First-principles data

Ga5 Mg1 O8 (100) surface [F-43m] / r²SCAN / surface energy: 0.51 J m⁻²
NaCl-type yttrium monobismuthide / Eliashberg theory (on r2SCAN's linear response, with PBEsol's spin-orbit correction) / Sommerfeld constant from r2SCAN with any spin-orbit coupling correction included: 0.72 mJ/(mol K²) / anisotropic Eliashberg Tc with the r2SCAN functional (incl. SOC correction, if any): 0.0 K / λ_e-ph: 0.11 / r2SCAN superconducting transition temperature from isotropic Eliashberg theory including any spin-orbit correction: 0.0 K / λ⟨ω²⟩ (r2SCAN, with any SOC correction): 23 meV² / logarithmic average phonon frequency ω_log in r2SCAN, including any spin-orbit correction: 12.1 meV
Au6 Cu5 In1 [P2/m] / r²SCAN / ΔH_f: -0.07 eV per atom
SrCa3O4 [Cmmm], temperature: 300, grain: 20 / Boltzmann equation in the hybrid HSE06 / mean phonon thermal conductivity at room temperature from Boltzmann transport with the HSE06 hybrid functional: 9.15 W/(m·K) / lattice thermal conductivity along the least conductive direction at room temperature (BTE, HSE06): 8.21 W/(m·K) / κ_L anisotropy (max/min) at room temperature from the HSE06 phonon BTE: 1.23 / average phonon linewidth-to-frequency ratio at room temperature from the Boltzmann transport equation with HSE06: 2.38 % / ratio of coherences' conductivity κ_C to total lattice thermal conductivity at room temperature (Boltzmann equation, HSE06): 3.85 % / orientation-averaged phonon thermal conductivity at room temperature for a crystallite size of 20 nm, calculated with the HSE06 hybrid functional: 3.62 W/(m·K)
Rh1 Te2 Tl1 [P-3m1] / r2SCAN+rVV10 / bulk modulus B: 54 GPa
Ca3 Ge2 O7 [Cmc2_1] / HSE06 / calculated E_g (direct): 4.66 eV / calculated energy gap including spin-orbit interaction: 4.53 eV
In1 N2 Y3 [P6_3/mmc] / r²SCAN / line resistivity at 8 nm linewidth and 300 K (square cross-section, r2SCAN with any spin-orbit coupling correction): 35.9 μΩ-cm / electron transport relaxation time τ_tr at room temperature (Drude model, r2SCAN, incl. any SOC correction): 9.2 fs / phonon-limited electrical resistivity at 77 K from the Ziman formula: 6.90 μΩ-cm / ω_p (r2SCAN + SOC correction, if any): 3.89 eV / phonon-limited TCR at room temperature (r2SCAN, including any SOC correction): 0.360 % per K / resistivity anisotropy ρ_max/ρ_min (r2SCAN, with any spin-orbit correction): 16.02
Ca2 Fe1 Ir1 O6 [P2_1/c] / r²SCAN / TDDFT absorption depth at 30.4 nm: 11.1 nm / TDDFT absorption depth at 58.4 nm: 7.8 nm / TDDFT reflectance at 30.4 nm: 3.26 % / TDDFT reflectance at 58.4 nm: 8.3 %
Bi2 Mg1 Pb2 (021) surface [Cmc2_1] / r2SCAN+rVV10 / surface energy: 0.43 J m⁻²
Be2 N3 P1 [Cmc2_1] / derived from AMSET without the carriers' screening of phonons (r2SCAN's bands fitted to HSE06's, with spin-orbit coupling), and from the phonons' Boltzmann equation (r2SCAN) / peak p-type ZT at 600 K with the lattice thermal conductivity scaled from 300 K: 0.0114
Ba1 Mg3 N4 Ti1 [Cm] / r2SCANh / ΔH_f: -1.21 eV per atom
Ca4CrN4 [Pnma] / r²SCAN / ΔH_f: -1.05 eV per atom
Ti2VO4 [P4122] / r2SCAN+U / μ_0M: 0.00 T
Dy4 Ir1 Ni3 [Pmm2] / r²SCAN / atomic volume: 20.1 A^3/atom
Cr2 O6 U1 [P-31m] / r²SCAN / mass density: 7.29 g/cm3 / decomposition energy ΔE_d (compound minus competing phases): -18 meV/atom / E_coh per atom: 6.09 eV per atom; vs experimental value: Cr2 O6 U1 (phase not stated): density 7.31 g/cm³ (calculated from X-ray cell, powder X-ray diffraction)
Ca3 Ga4 O9 [Cmm2] / r2SCAN, of the electrons alone, at long wavelengths / n_max − n_min: 0.002 / optical refractive index: 1.813
Os1 Ti5 (111) surface [C2/m] / r²SCAN / workfunction: 3.65 eV
SnClF (stannous chlorofluoride) [Pnma] / HSE06+D3 / ΔH_f: -1.74 eV per atom
wurtzite-derived Zn3WN4 / HSE06 / BTE-calculated a-axis lattice thermal conductivity κ_L at room temperature at the HSE06 level: 36.42 W/(m·K) / κ_L along b at room temperature (BTE, HSE06): 33.01 W/(m·K) / HSE06 κ_ph(300 K) along the crystallographic c axis from the Peierls–Boltzmann equation: 40.95 W/(m·K) / thermal-conductivity-weighted median phonon mean free path at room temperature from HSE06 BTE calculations: 223.7 nm / HSE06-BTE average κ_lat at room temperature with no isotope scattering: 40.76 W/(m·K) / τ_4ph⁻¹/τ_tot⁻¹ for heat-carrying phonons at room temperature (HSE06, Boltzmann equation): 7.3 %
cubic quadruple perovskite CdMn7O12 / r²SCAN / atomic volume: 9.9 A^3/atom
LiNiNbO4 [P4322] / Boltzmann equation in r2SCAN+U / proportion of κ_lat due to intermode phonon tunnelling at room temperature (Boltzmann transport, r²SCAN+U): 11.70 % / average phonon linewidth-to-frequency ratio at room temperature from the Boltzmann transport equation with r2SCAN+U: 4.37 %
Ge1 In1 Te3 [R-3] / vdW-DF-cx / net magnetization: 0.00 μB/atom
Rh2 Si1 Zr1 (101) surface [Pnma] / r²SCAN / surface energy: 2.07 J m⁻²
FeCoB [Fmmm] / r²SCAN / modulus of elasticity in shear: 148 GPa / Young's modulus E: 374 GPa